{"formula": "MoReS3Se", "sg": "P3m1", "case": "ε_biaxial = -3%, strain plane (0001)", "xc": "PBE+D3(BJ)", "DOS near EF (about ±0.4 eV) [states/eV per atom]": 0.274}
{"formula": "Pt2Al3", "sg": "P-3m1", "case": "neutral Pt vacancy, 45-atom cell, Al-rich", "xc": "r²SCAN+D3(BJ)", "remark": "doubtful: it includes the strain energy of another functional's geometry", "formation energy [eV]": 0.82}
{"formula": "SnPbGe2Si2", "sg": "Cm", "xc": "MACE-MPA-0 (machine-learned potential)", "ΔEf [eV atom⁻¹]": 0.18}
{"formula": "ordered Mg0.2Zn0.8O", "sg": "Cm", "case": "V_Zn[0] (site 3 of 4), supercell size: 30 atoms", "xc": "DFT-r2SCAN", "average outward breathing displacement of the defect's nearest neighbours [angstrom]": 0.209, "greatest distance moved by any host atom [angstrom]": 0.225}
{"formula": "Co2Ag2Al3", "sg": "Cm", "xc": "SevenNet-l3i5 (machine-learned potential)", "ΔEf [eV atom⁻¹]": -0.18}
{"formula": "NbSnSeS3", "sg": "Pm", "case": "sheet, 2 layers", "xc": "PET-OMat-S (machine-learned potential)", "remark": "doubtful: it includes the strain energy of another functional's geometry", "cleavage energy Ecl [J/m2]": -0.10}
{"formula": "CuPt-ordered In2PAs", "sg": "R3m", "case": "(11-20) surface, 6.3 Å film", "xc": "DFT-r2SCAN", "ionization potential (IP) [eV]": 5.27}
{"formula": "Ni2Cu5", "sg": "R-3m", "xc": "DFT-PBE", "DOS near EF (about ±0.2 eV) [states/eV per atom]": 0.581, "spin polarisation near the Fermi level [%]": -18.64, "maximum site-projected spin moment [Bohr magnetons]": 0.246}
{"formula": "InAlAsBi", "sg": "Pm", "case": "neutral In-on-Al antisite (site 1 of 2), 32-atom cell, from the pure elements", "xc": "MACE-MPA-0 (machine-learned potential)", "formation energy [eV]": 0.05}
{"formula": "Ge3Si5", "sg": "R3m", "case": "neutral Si vacancy (site 5 of 5), 32-atom cell, Si-rich", "xc": "PET-OMat-S (machine-learned potential)", "formation energy [eV]": 3.20}
{"formula": "Ag3Pd", "sg": "Pm-3m", "xc": "DFT-PBE", "a [angstrom]": 4.090, "density [g/cm3]": 10.44, "mean nearest-neighbour distance [angstrom]": 2.892, "minimum atomic pair distance r_min [angstrom]": 2.892}
{"formula": "ordered Si0.5Ge0.5", "sg": "Imm2", "xc": "CHGNet 0.3.0 (machine-learned potential)", "cell volume per atom [A^3/atom]": 23.2}